Relaxed structures from a DFT study of interstitial Na at the threading edge (a-type) dislocation in AlN (P63mc)

They can include metastable forms and reference structures, such as a clean host or a free molecule. Learned potentials proposed many of the starting structures, and made any amorphous part.

The defect in the dipole's cell (Al340N340Na, net moment 1 μB), relaxed in r2SCAN:
681
Lattice="26.4386 0 -0.0002 1.6211 26.9622 -0.0001 0 0 9.9566" pbc="T T T"
Al 23.681 13.561 0.001
Al 26.617 13.739 0
Al 22.189 16.179 0.001
Al 25.111 16.35 0.018
Al 1.568 16.636 0.007
Al 26.404 19.295 0.026
Al 23.557 18.821 0.116
N 6.215 8.749 1.849
N 11.757 8.73 1.844
N 8.988 9.05 1.81
N 7.491 11.609 1.85
N 10.484 11.606 1.846
N 19.294 16.4 1.842
N 20.786 18.929 1.776
N 17.991 19.363 1.84
N 15.035 19.537 1.85
N 19.85 21.955 1.774
N 16.775 22.15 1.834
N 22.185 0.135 1.888
N 18.897 0.179 1.889
N 25.518 0.272 1.897
N 2.398 0.441 1.891
N 15.579 0.364 1.878
N 5.707 0.607 1.889
N 12.265 0.568 1.88
N 8.985 0.67 1.885
N 20.566 2.806 1.884
N 23.807 2.822 1.889
N 0.654 2.944 1.891
N 17.317 2.891 1.884
N 3.969 3.113 1.891
N 14.018 3.069 1.883
N 7.324 3.312 1.891
N 10.667 3.294 1.887
N 19.009 5.504 1.882
N 22.188 5.469 1.884
N 25.378 5.517 1.888
N 15.803 5.624 1.885
N 2.172 5.651 1.893
N 12.522 5.842 1.892
N 5.471 5.868 1.899
N 8.996 6.242 1.923
N 20.662 8.175 1.877
N 23.725 8.175 1.881
N 17.619 8.267 1.873
N 26.779 8.271 1.882
N 14.629 8.447 1.867
N 3.342 8.461 1.877
N 19.214 10.937 1.867
N 22.195 10.872 1.874
N 25.179 10.933 1.88
N 1.688 11.113 1.88
N 16.272 11.114 1.864
N 4.594 11.363 1.869
N 13.374 11.358 1.859
N 20.72 13.593 1.863
N 23.671 13.589 1.879
N 17.798 13.776 1.858
N 26.593 13.769 1.886
N 3.064 14.009 1.881
N 14.898 14.021 1.86
N 5.992 14.223 1.867
N 11.976 14.225 1.857
N 8.986 14.295 1.859
N 22.194 16.225 1.866
N 25.077 16.407 1.897
N 1.539 16.662 1.896
N 16.415 16.694 1.854
N 4.483 16.865 1.879
N 13.476 16.879 1.857
N 7.477 16.969 1.869
N 10.488 16.973 1.862
N 23.518 19.053 1.947
N 26.375 19.302 1.923
N 2.902 19.502 1.887
N 5.927 19.624 1.879
N 12.026 19.64 1.861
N 8.979 19.67 1.87
N 27.508 22.07 1.898
N 4.245 22.224 1.891
N 7.402 22.314 1.881
N 10.546 22.331 1.872
N 13.676 22.27 1.861
N 22.135 24.38 1.906
N 25.564 24.543 1.907
N 18.736 24.632 1.868
N 2.465 24.742 1.895
N 15.433 24.835 1.867
N 5.74 24.895 1.888
N 8.975 24.976 1.882
N 12.195 24.955 1.875
N 24.254 21.817 2.298
Al 19.27 18.149 2.438
Al 16.444 18.491 2.444
Al 20.772 20.589 2.396
Al 18.195 21.162 2.424
Al 15.184 21.323 2.442
Al 20.357 23.709 2.423
Al 17.021 23.931 2.433
Al 13.78 24.06 2.448
Al 22.187 1.947 2.462
Al 18.931 1.99 2.462
Al 25.474 2.063 2.47
Al 2.343 2.227 2.471
Al 15.635 2.161 2.459
Al 5.673 2.405 2.468
Al 12.308 2.37 2.46
Al 8.991 2.481 2.464
Al 20.591 4.604 2.467
Al 23.791 4.618 2.47
Al 0.584 4.731 2.474
Al 17.382 4.688 2.465
Al 3.858 4.895 2.476
Al 14.124 4.858 2.467
Al 7.221 5.099 2.491
Al 10.774 5.082 2.488
Al 19.11 7.297 2.471
Al 22.193 7.261 2.474
Al 25.283 7.308 2.478
Al 1.914 7.436 2.481
Al 16.054 7.414 2.47
Al 4.911 7.626 2.48
Al 13.063 7.605 2.472
Al 7.728 7.93 2.484
Al 10.237 7.912 2.478
Al 20.686 9.96 2.474
Al 23.705 9.961 2.48
Al 17.689 10.058 2.469
Al 26.709 10.061 2.482
Al 14.741 10.243 2.465
Al 3.226 10.253 2.478
Al 6.124 10.519 2.47
Al 11.844 10.505 2.462
Al 8.986 10.746 2.463
Al 22.195 12.643 2.48
Al 19.21 12.714 2.468
Al 25.182 12.71 2.487
Al 1.683 12.903 2.484
Al 16.276 12.905 2.462
Al 4.592 13.147 2.476
Al 13.373 13.145 2.461
Al 7.505 13.357 2.471
Al 10.463 13.354 2.466
Al 20.696 15.347 2.471
Al 23.686 15.343 2.501
Al 17.773 15.554 2.455
Al 26.611 15.55 2.497
Al 3.074 15.801 2.486
Al 14.885 15.814 2.456
Al 6.006 15.996 2.476
Al 11.956 15.998 2.463
Al 8.982 16.063 2.469
Al 22.165 17.935 2.5
Al 25.074 18.166 2.532
Al 1.492 18.462 2.497
Al 4.447 18.652 2.48
Al 7.463 18.75 2.471
Al 13.498 18.663 2.455
Al 10.492 18.753 2.463
Al 26.023 21.093 2.49
Al 2.704 21.287 2.472
Al 5.844 21.409 2.471
Al 12.091 21.426 2.454
Al 8.975 21.456 2.464
Al 23.95 23.63 2.515
Al 27.293 23.844 2.466
Al 4.137 24.007 2.47
Al 7.371 24.103 2.465
Al 10.575 24.121 2.458
Al 22.161 26.239 2.454
Al 25.505 26.347 2.456
Al 18.821 26.427 2.451
Al 2.395 26.525 2.471
Al 15.5 26.628 2.451
Al 5.702 26.685 2.467
Al 8.975 26.773 2.463
Al 12.224 26.754 2.457
Al 23.284 20.553 3.091
N 21.443 20.707 4.068
N 7.698 7.837 4.335
N 10.27 7.826 4.331
N 6.129 10.49 4.349
N 11.842 10.477 4.343
N 8.986 10.717 4.319
N 13.361 13.124 4.348
N 7.514 13.336 4.346
N 10.457 13.334 4.341
N 20.706 15.353 4.348
N 17.783 15.558 4.342
N 14.881 15.795 4.345
N 11.952 15.982 4.347
N 19.369 18.198 4.313
N 16.48 18.472 4.334
N 13.513 18.652 4.347
N 18.398 21.124 4.334
N 20.387 23.69 4.345
N 17.046 23.918 4.35
N 18.928 2.013 4.373
N 22.188 1.981 4.376
N 25.479 2.104 4.378
N 15.634 2.182 4.37
N 2.347 2.261 4.38
N 5.68 2.434 4.382
N 12.306 2.392 4.375
N 8.993 2.502 4.379
N 20.591 4.621 4.371
N 23.791 4.641 4.374
N 17.386 4.703 4.37
N 0.581 4.755 4.377
N 3.855 4.92 4.381
N 14.129 4.877 4.373
N 7.239 5.132 4.386
N 10.76 5.114 4.381
N 19.115 7.299 4.363
N 22.193 7.267 4.367
N 25.279 7.313 4.369
N 1.9 7.432 4.367
N 16.07 7.407 4.358
N 4.879 7.602 4.358
N 13.095 7.581 4.351
N 17.686 10.049 4.356
N 20.685 9.957 4.362
N 23.706 9.958 4.367
N 26.713 10.051 4.369
N 3.232 10.234 4.365
N 14.738 10.226 4.353
N 22.195 12.64 4.364
N 19.204 12.709 4.353
N 25.193 12.697 4.372
N 1.699 12.881 4.371
N 16.268 12.893 4.351
N 4.608 13.124 4.362
N 23.701 15.332 4.377
N 26.631 15.522 4.381
N 3.09 15.778 4.373
N 6.018 15.978 4.36
N 8.985 16.05 4.352
N 22.253 17.949 4.355
N 25.101 18.127 4.397
N 1.508 18.436 4.385
N 4.459 18.637 4.372
N 7.471 18.742 4.363
N 10.5 18.746 4.355
N 26.076 21.065 4.424
N 2.722 21.283 4.384
N 15.246 21.314 4.351
N 5.853 21.411 4.376
N 12.113 21.425 4.359
N 8.984 21.459 4.366
N 23.949 23.714 4.449
N 27.3 23.871 4.39
N 4.143 24.027 4.383
N 7.378 24.118 4.374
N 10.583 24.132 4.367
N 13.793 24.065 4.359
N 22.164 26.274 4.375
N 18.825 26.438 4.367
N 25.514 26.412 4.373
N 2.4 26.563 4.383
N 15.504 26.642 4.366
N 5.709 26.713 4.38
N 8.98 26.794 4.375
N 12.227 26.77 4.37
Al 18.91 0.203 4.944
Al 15.586 0.385 4.943
Al 12.267 0.586 4.944
Al 8.985 0.687 4.948
Al 17.321 2.91 4.947
Al 14.021 3.09 4.945
Al 7.323 3.335 4.945
Al 10.667 3.317 4.941
Al 15.815 5.631 4.944
Al 12.535 5.847 4.928
Al 5.454 5.875 4.934
Al 8.986 6.295 4.851
Al 11.753 8.693 4.944
Al 8.988 8.99 4.932
Al 14.88 13.996 4.949
Al 19.306 16.413 4.949
Al 16.404 16.669 4.942
Al 13.467 16.86 4.949
Al 20.905 19.026 4.922
Al 18.028 19.329 4.928
Al 15.056 19.519 4.942
Al 20.126 21.914 4.893
Al 16.872 22.133 4.936
Al 13.705 22.271 4.944
Al 18.762 24.638 4.931
Al 15.447 24.844 4.938
Al 12.199 24.967 4.946
Al 22.199 0.173 4.956
Al 25.522 0.314 4.96
Al 2.397 0.471 4.96
Al 5.706 0.629 4.954
Al 20.57 2.825 4.952
Al 23.811 2.846 4.955
Al 0.654 2.971 4.957
Al 3.966 3.138 4.955
Al 19.015 5.512 4.951
Al 22.189 5.477 4.955
Al 25.375 5.528 4.956
Al 2.161 5.662 4.953
Al 20.663 8.17 4.959
Al 23.725 8.172 4.963
Al 17.622 8.258 4.955
Al 26.777 8.264 4.964
Al 3.336 8.445 4.963
Al 14.636 8.43 4.953
Al 6.219 8.712 4.951
Al 19.208 10.925 4.959
Al 22.196 10.861 4.967
Al 25.188 10.918 4.972
Al 1.702 11.092 4.969
Al 16.263 11.096 4.953
Al 4.608 11.339 4.962
Al 13.36 11.333 4.95
Al 7.502 11.579 4.955
Al 10.471 11.575 4.951
Al 20.715 13.582 4.964
Al 23.683 13.568 4.982
Al 26.618 13.741 4.98
Al 17.787 13.765 4.952
Al 3.086 13.988 4.97
Al 6.008 14.202 4.962
Al 11.96 14.203 4.951
Al 8.985 14.278 4.955
Al 22.208 16.207 4.987
Al 25.12 16.359 5.012
Al 1.567 16.647 4.984
Al 4.498 16.85 4.971
Al 7.482 16.959 4.961
Al 10.485 16.961 4.954
Al 26.417 19.296 5.016
Al 2.913 19.496 4.985
Al 5.93 19.62 4.968
Al 12.033 19.632 4.95
Al 8.982 19.667 4.958
Al 27.547 22.088 5.006
Al 4.246 22.234 4.972
Al 7.403 22.323 4.961
Al 10.554 22.336 4.952
Al 22.185 24.448 4.96
Al 25.607 24.64 4.99
Al 2.465 24.773 4.97
Al 5.738 24.916 4.961
Al 8.976 24.991 4.953
Al 24.532 21.997 5.088
Al 23.637 18.873 5.166
N 14.63 8.448 6.846
N 6.215 8.749 6.827
N 11.758 8.73 6.823
N 8.988 9.05 6.788
N 19.215 10.94 6.845
N 16.274 11.119 6.843
N 4.594 11.363 6.847
N 13.375 11.358 6.837
N 7.491 11.609 6.828
N 10.484 11.605 6.824
N 20.72 13.599 6.841
N 17.804 13.788 6.838
N 14.899 14.022 6.838
N 5.993 14.223 6.846
N 11.977 14.225 6.835
N 8.987 14.295 6.837
N 22.194 16.229 6.846
N 19.312 16.435 6.825
N 16.417 16.694 6.831
N 13.479 16.879 6.835
N 7.479 16.969 6.848
N 10.49 16.973 6.841
N 20.855 19.043 6.784
N 18.012 19.348 6.807
N 15.052 19.531 6.828
N 12.034 19.638 6.84
N 8.983 19.67 6.849
N 20.156 21.857 6.802
N 16.88 22.115 6.829
N 13.707 22.261 6.841
N 18.765 24.597 6.843
N 15.451 24.817 6.846
N 22.192 0.144 6.874
N 18.902 0.18 6.858
N 25.525 0.288 6.87
N 2.4 0.443 6.87
N 15.588 0.354 6.855
N 5.708 0.606 6.867
N 12.27 0.561 6.858
N 8.987 0.668 6.864
N 20.566 2.808 6.863
N 23.809 2.827 6.867
N 0.657 2.95 6.868
N 17.318 2.89 6.86
N 3.97 3.114 6.869
N 14.02 3.065 6.861
N 7.325 3.312 6.869
N 10.669 3.291 6.865
N 19.009 5.505 6.861
N 22.187 5.47 6.862
N 25.378 5.519 6.867
N 15.804 5.624 6.863
N 2.173 5.652 6.871
N 12.523 5.841 6.87
N 5.471 5.868 6.878
N 8.996 6.242 6.901
N 20.662 8.176 6.855
N 23.725 8.177 6.859
N 17.619 8.268 6.851
N 26.779 8.272 6.861
N 3.342 8.461 6.855
N 22.195 10.875 6.853
N 25.18 10.934 6.858
N 1.689 11.113 6.858
N 23.673 13.592 6.858
N 26.595 13.771 6.865
N 3.066 14.009 6.858
N 25.086 16.416 6.888
N 1.546 16.663 6.87
N 4.486 16.865 6.858
N 23.533 19.049 6.94
N 26.382 19.296 6.879
N 2.904 19.502 6.871
N 5.929 19.623 6.857
N 24.359 21.933 6.89
N 27.514 22.067 6.89
N 4.243 22.22 6.869
N 7.405 22.313 6.859
N 10.556 22.328 6.851
N 22.13 24.411 6.859
N 25.619 24.602 6.879
N 2.472 24.745 6.875
N 5.741 24.894 6.867
N 12.202 24.95 6.854
N 8.978 24.974 6.861
Al 18.929 1.99 7.439
Al 22.188 1.953 7.447
Al 15.638 2.155 7.436
Al 5.674 2.405 7.447
Al 12.31 2.366 7.438
Al 8.992 2.479 7.442
Al 20.59 4.605 7.446
Al 23.791 4.621 7.45
Al 17.382 4.687 7.443
Al 14.125 4.856 7.444
Al 19.11 7.298 7.449
Al 16.055 7.415 7.448
Al 13.064 7.605 7.45
Al 17.69 10.06 7.447
Al 14.742 10.245 7.443
Al 6.125 10.519 7.448
Al 11.845 10.505 7.44
Al 8.986 10.746 7.441
Al 19.211 12.718 7.445
Al 16.28 12.912 7.439
Al 13.374 13.146 7.439
Al 7.506 13.357 7.45
Al 10.464 13.355 7.445
Al 20.701 15.357 7.447
Al 17.788 15.575 7.432
Al 14.89 15.815 7.435
Al 11.958 15.999 7.441
Al 8.984 16.064 7.447
Al 19.34 18.212 7.407
Al 16.47 18.491 7.423
Al 13.51 18.664 7.432
Al 7.465 18.75 7.45
Al 10.497 18.754 7.441
Al 18.385 21.116 7.385
Al 15.238 21.314 7.415
Al 12.107 21.424 7.431
Al 8.979 21.455 7.442
Al 20.411 23.687 7.407
Al 17.049 23.907 7.415
Al 7.373 24.102 7.444
Al 10.58 24.119 7.437
Al 13.791 24.053 7.426
Al 22.164 26.245 7.447
Al 18.834 26.41 7.424
Al 15.508 26.617 7.428
Al 5.702 26.685 7.446
Al 8.976 26.772 7.441
Al 12.227 26.75 7.434
Al 25.479 2.071 7.452
Al 2.344 2.229 7.45
Al 0.585 4.734 7.453
Al 3.859 4.896 7.454
Al 7.222 5.099 7.47
Al 10.776 5.08 7.466
Al 22.193 7.262 7.452
Al 25.283 7.31 7.456
Al 1.915 7.437 7.459
Al 4.911 7.627 7.459
Al 7.728 7.929 7.462
Al 10.237 7.911 7.456
Al 20.686 9.962 7.451
Al 23.705 9.963 7.457
Al 26.709 10.062 7.46
Al 3.226 10.253 7.456
Al 22.195 12.648 7.456
Al 25.183 12.712 7.465
Al 1.683 12.904 7.461
Al 4.593 13.147 7.454
Al 23.689 15.352 7.473
Al 26.613 15.557 7.474
Al 3.075 15.801 7.463
Al 6.008 15.996 7.455
Al 22.212 17.963 7.461
Al 25.04 18.214 7.514
Al 1.482 18.463 7.48
Al 4.448 18.651 7.461
Al 21.453 20.652 7.496
Al 25.957 21.076 7.513
Al 2.697 21.285 7.473
Al 5.844 21.408 7.451
Al 23.964 23.662 7.477
Al 27.296 23.843 7.465
Al 4.138 24.005 7.452
Al 25.519 26.368 7.471
Al 2.395 26.528 7.452
N 15.63 2.186 9.348
N 17.382 4.708 9.348
N 19.114 7.299 9.341
N 22.193 7.266 9.345
N 25.279 7.312 9.348
N 1.9 7.431 9.345
N 16.068 7.408 9.336
N 4.879 7.602 9.336
N 13.095 7.581 9.329
N 7.698 7.836 9.313
N 10.269 7.826 9.31
N 17.684 10.046 9.334
N 20.684 9.955 9.339
N 23.706 9.956 9.345
N 26.713 10.05 9.347
N 3.232 10.234 9.343
N 14.736 10.225 9.331
N 6.129 10.489 9.327
N 11.841 10.477 9.321
N 8.986 10.717 9.298
N 22.193 12.635 9.342
N 19.199 12.702 9.33
N 25.192 12.694 9.35
N 1.699 12.88 9.35
N 16.265 12.89 9.328
N 4.609 13.122 9.34
N 13.36 13.124 9.327
N 7.514 13.336 9.324
N 10.456 13.334 9.319
N 20.69 15.336 9.326
N 17.773 15.552 9.318
N 14.877 15.794 9.325
N 6.017 15.978 9.339
N 8.984 16.05 9.33
N 11.95 15.982 9.325
N 22.199 17.908 9.335
N 19.334 18.185 9.283
N 16.467 18.472 9.316
N 7.468 18.742 9.342
N 10.497 18.746 9.333
N 13.507 18.652 9.325
N 21.429 20.705 9.341
N 18.362 21.121 9.292
N 15.233 21.314 9.32
N 12.108 21.425 9.334
N 8.982 21.459 9.344
N 20.371 23.704 9.329
N 17.04 23.925 9.33
N 23.863 23.934 9.316
N 10.582 24.132 9.345
N 13.79 24.067 9.337
N 18.815 26.446 9.34
N 15.5 26.644 9.342
N 12.225 26.771 9.347
N 18.916 2.028 9.351
N 22.188 1.981 9.357
N 25.483 2.103 9.36
N 2.346 2.259 9.359
N 5.679 2.434 9.361
N 12.304 2.393 9.352
N 8.992 2.502 9.357
N 20.591 4.622 9.35
N 23.791 4.639 9.353
N 0.582 4.755 9.356
N 3.855 4.919 9.359
N 14.127 4.878 9.351
N 7.239 5.132 9.365
N 10.759 5.114 9.359
N 23.692 15.323 9.353
N 26.628 15.521 9.36
N 3.092 15.771 9.352
N 25.062 18.132 9.399
N 1.501 18.41 9.37
N 4.455 18.636 9.352
N 26.088 20.97 9.363
N 2.717 21.285 9.375
N 5.85 21.412 9.355
N 27.28 23.863 9.378
N 4.139 24.026 9.363
N 7.376 24.118 9.353
N 22.118 26.326 9.364
N 25.529 26.418 9.377
N 2.4 26.557 9.363
N 5.708 26.713 9.358
N 8.979 26.794 9.353
Al 8.986 6.295 9.828
Na 23.872 21.735 9.813
Al 20.06 21.909 9.834
Al 18.89 0.223 9.925
Al 22.194 0.159 9.921
Al 25.521 0.305 9.941
Al 15.581 0.389 9.919
Al 2.394 0.466 9.937
Al 5.705 0.628 9.932
Al 12.265 0.588 9.921
Al 8.984 0.687 9.926
Al 20.568 2.823 9.928
Al 23.811 2.842 9.932
Al 17.316 2.917 9.925
Al 0.654 2.97 9.936
Al 3.965 3.137 9.933
Al 14.019 3.092 9.922
Al 7.323 3.335 9.923
Al 10.666 3.318 9.919
Al 19.014 5.511 9.929
Al 22.19 5.476 9.933
Al 25.375 5.527 9.935
Al 15.813 5.633 9.923
Al 2.161 5.661 9.932
Al 12.534 5.848 9.905
Al 5.454 5.874 9.912
Al 20.663 8.169 9.937
Al 23.725 8.171 9.941
Al 17.621 8.257 9.933
Al 26.778 8.263 9.943
Al 3.337 8.445 9.941
Al 14.635 8.431 9.931
Al 6.219 8.712 9.929
Al 11.753 8.694 9.922
Al 8.987 8.99 9.911
Al 19.206 10.92 9.937
Al 22.195 10.858 9.945
Al 25.188 10.916 9.95
Al 1.702 11.091 9.947
Al 16.261 11.095 9.931
Al 4.608 11.338 9.94
Al 13.36 11.333 9.928
Al 7.502 11.579 9.933
Al 10.471 11.575 9.929
Al 20.709 13.571 9.942
Al 17.784 13.761 9.927
Al 3.087 13.984 9.949
Al 14.879 13.996 9.926
Al 6.007 14.202 9.94
Al 11.959 14.203 9.929
Al 8.984 14.279 9.933
Al 19.294 16.407 9.914
Al 16.4 16.67 9.917
Al 4.496 16.85 9.948
Al 13.464 16.861 9.926
Al 7.48 16.959 9.939
Al 10.483 16.961 9.932
Al 20.86 19.018 9.873
Al 18.014 19.338 9.892
Al 15.046 19.522 9.916
Al 5.925 19.621 9.945
Al 12.028 19.633 9.927
Al 8.979 19.668 9.936
Al 16.853 22.133 9.883
Al 27.459 22.051 9.939
Al 4.236 22.233 9.948
Al 7.4 22.323 9.938
Al 10.551 22.337 9.929
Al 13.697 22.272 9.916
Al 22.186 24.485 9.912
Al 18.757 24.646 9.906
Al 25.519 24.576 9.93
Al 2.445 24.758 9.942
Al 15.443 24.848 9.915
Al 5.734 24.914 9.938
Al 8.974 24.991 9.931
Al 12.197 24.969 9.924
Al 2.899 19.495 9.954
